| Compound | Symmetry | System | Functional | Remark | Result |
|---|---|---|---|---|---|
| cubic Ba2NaIn | No. 225 | - | DFT-r2SCAN | - | V/N 41.9 Å^3/atom |
| AgCuC2 | C2/m | - | DFT-r2SCAN | without LO-TO splitting | highest-frequency Γ mode without LO–TO splitting 514 cm⁻¹ |
| monoclinic La2CrMoO8 | No. 5 | - | SevenNet-0 (machine-learned potential) | - | lowest q = 0 optical phonon frequency ν_opt (minus sign if imaginary) 46.74 cm⁻¹ |
| rhombohedral NaLuSe2 | No. 166 | - | DFT-PBEsol | - | ρ_calc 6.162 g cm⁻³; average nearest-neighbor distance ⟨d_NN⟩ 2.840 Å; lattice constant a 4.007 Å; cell length c 20.69 Å; average of the 6 shortest interatomic distances from the Lu site 2.792 Å |
| monoclinic La3Bi6SbAs2 | No. 12 | under biaxial strain of +1% in the (010) plane, other dimensions fixed | PET-OMat-S (machine-learned potential) | doubtful: it relaxed to a cell whose proportions differ from the given one's by over 8%; without LO-TO splitting | highest-frequency Γ mode without LO–TO splitting 140 cm⁻¹ |
| tetragonal Pd3Au | No. 139 | at p = 2 GPa | DFT-r2SCAN | - | V/N 15.4 Å^3/atom |
| Y2NbVO8 | I-4m2 | - | PET-MAD-S 1.6 (machine-learned potential) | - | bulk elastic modulus 132 GPa |
| tetragonal K2HgSiSe4 | No. 121 | +1.2% [001] uniaxial strain | DFT-r2SCAN | - | V/N 27.8 Å^3/atom |